[PBEsol] ordered Sn0.25Ge0.75O2 (P2), uniaxially strained by +2% along [001]: longest O bond length in the first coordination shell = 2.092 angstrom, mean transverse strain ε_trans = -0.594 %
[PBEsol] S4SnZr (P-4m2): D_calc = 4.450 g/cm^3, ⟨dNN⟩ = 2.511 angstrom, lattice constant a = 4.350 angstrom, c-axis lattice parameter = 6.670 angstrom, average distance from the S site to its 2 nearest neighbors = 2.511 angstrom
[PW91] F4MnNa (Cmmm) (remark: doubtful: it includes the strain energy of another functional's geometry): ΔHf = -2.7 eV per atom
[MACE-MPA-0 (machine-learned potential)] S4SnV (Cmmm): frequency of the lowest Γ-point optical mode (negative values denote imaginary frequencies) = -90.88 cm-1
[optB88-vdW] WMo2 (P-3m1), +1% biaxial strain in the (0001) plane (remark: without LO-TO splitting): highest optical phonon frequency at Γ = 223 cm-1
[WC] NbGaBi (Cc): electronic DOS in a window of about ±0.4 eV centered on the Fermi energy = 0.577 states/eV per atom
[PBEsol] HfNiRuSi2 (I-4m2): atomic volume = 14 Å³/atom
[PET-OMAD-S (machine-learned potential)] Ga2NP (Cm): ΔHf = -0.3 eV per atom